Computed values

Crystal; Space group; Theory; Result
K2SnI2Br2; No. 12; r2SCAN+rVV10; splitting of the top two valence bands 1.16 eV
Ti3WIr2; No. 123; DFT (r2SCAN); "ε1 at 633 nm -3.4; imaginary permittivity ε″ at 633 nm 28"
Sr2FeO3I; No. 129; hybrid DFT (HSE06); "magnitude of the largest Fe magnetic moment within atomic spheres 3.81 μ_B; magnitude of the largest O magnetic moment within atomic spheres 0.20 μ_B"
Mo2O4(SO4); No. 4; r2SCAN+U; "S–O nearest-neighbor distance 1.46 Å; Mo–O nearest-neighbor distance 1.74 Å"